Calculated properties

formula, system, theory, remark, result
clean Cu(111) surface, "reaction [C4H9S]* + MoO2Cl2 → Cl* + [C4H9S]MoO2Cl at a full inhibitor layer of butanethiol (bound by BuSH → C4H9S* + ½ H2; 6.1 per nm²), less one molecule per cell,, surface cell area 1.48 nm²", r²SCAN+rVV10, not checked against measurements, E(adsorbed products) − E(separated reactants) -0.96 eV; ΔE_r for non-interacting reactants going to non-interacting products 0.50 eV
Si(CH3)3 + HCl abstraction channel of the gas-phase H + SiCl(CH3)3 reaction, -, PBE0-D3(BJ)//ωB97X-D3(BJ), the same calculation in ωB97M-V missed its lab check on activation energies, "Δ‡H at 298 K (doublet PES, referenced to separated reactants) 69.4 kJ mol⁻¹"
amorphous Ga-Zn oxide (Ga:Zn = 5:1), "O atom (bonded to 2 Ga and 1 Zn; 2.98 Å from the defect) at interstitial H (charge +1; as a hydroxyl; nearest metals Ga at 2.4 Å, Zn at 2.4 Å, Ga at 2.6 Å, Ga at 3.1 Å and Ga at 3.2 Å)", HSE06 on r²SCAN geometries, "such values missed their lab check; a learned potential made the glass; the sign means little, as η is near 1", electric quadrupole coupling constant C_Q of the O-17 nucleus -5.19 MHz
"substitutional zinc (Zn_Hf) near the interface in an amorphous HfO2-on-In3GaZn2O8 stack, both layers amorphous", "6-coordinated site (all O) in amorphous HfO2, 5.8 Å away from interface 2", HSE06, one site in one model, "net spin moment of the cell at charge -2 0.00 Bohr magnetons; minimum bond length at the Zn atom (Zn–O bond), charge state -2 1.965 Å; atomic charge of Zn in the intrinsic atomic orbital basis, charge state -2 1.53 e"
"wurtzite-type ZnO(10-10), clean surface", "reaction ZnCl2(N2H4)* + N2H4(g) → ZnCl2(N2H4)2* at a top Zn atom (originally bonded to 3 O), 1.34 nm² supercell", ωB97M-V//r²SCAN+rVV10, not checked against measurements; a state may be metastable; the last uptake includes an O atom's return to its site, energy change on ligand uptake -0.80 eV
gas-phase reaction Si2H6 + HF → SiH3F + SiH4, -, transition-state theory on CCSD(T)//PBE0-D3(BJ), not checked against measurements; the barrier from the reactants' complex may be much higher, log10 of the rate per molecule in s⁻¹ at a co-reactant partial pressure of 100 Pa and 200 °C -14.0; log10 of the rate per molecule in s⁻¹ at a co-reactant partial pressure of 100 Pa and 300 °C -11.0; log10 of the rate per molecule in s⁻¹ at a co-reactant partial pressure of 100 Pa and 400 °C -8.8
the reaction CH3C(CH3)N* → CH3C(CH2)N* + H* on Si-terminated TaSi2(10-12), -, harmonic transition-state theory on r²SCAN+rVV10//rev-vdW-DF2, the same calculation in rev-vdW-DF2 missed its lab check on barriers; the surface itself rearranges, "log10(k_rev/s⁻¹) at 300 °C, per site at unit coverages 2.1"
"Ru-on-Ru(0001) thermal ALD (precursor: Ru(ethylbenzene)(1,3-butadiene), reactant: O3)", "doses: 10 Pa for 2 s then 100 Pa for 10 s, with 5 s purges, PhEt: ethylbenzene", a mean-field microkinetic model on r²SCAN+rVV10//rev-vdW-DF2 (worse than guessing on published processes), "this model missed its lab check; the precursor already loosens a ligand as it lands; the model has no sink for the precursor's carbon, so any that stays limits growth", lower limit of the ALD temperature window (scanned from 50 to 400 °C) 350 °C
complexation equilibrium [Ce(C2H4NO2)(H2O)7]²⁺ + C2H4NO2⁻ ⇌ [Ce(C2H4NO2)2(H2O)5]⁺ + 2 H2O in water, "ligand, in any protonation state: glycinate", LC-ωPBE-D3(BJ)/SMD//B3LYP-D4 with no outer waters, the same calculation in ωB97M-V/SMD missed its lab check; the method's mean absolute error on like measurements is 8.8 log units, log10 of the stability constant at 25 °C 9.9
amorphous phase of In-Ga-Zn-O with 4:2:3 cation stoichiometry, "O atom (bonded to 3 In at 2.05 to 2.12 Å), defect-free, melt-quenched sample 3", r²SCAN with semicore states, such values missed their lab check; a learned potential made the glass, electric quadrupole coupling constant C_Q of the O-17 nucleus 4.53 MHz
an extra Sn atom in amorphous Ta50N32O18, "relaxed from the largest voids, mean over sites", r2SCAN, not checked against measurements; a learned potential made the glass, solution energy with respect to elemental bulk Sn 1.56 eV
Mn at the Σ9 symmetric tilt GB in fcc Ir with boundary plane (221) and tilt axis [1-10], 1.13 solute atoms/nm², PBEsol, the same calculation in r2SCAN missed its lab check, "segregation energy at the most favorable segregation site, referenced to the lowest-energy bulk Ir site (negative means segregation is favorable) -0.07 eV"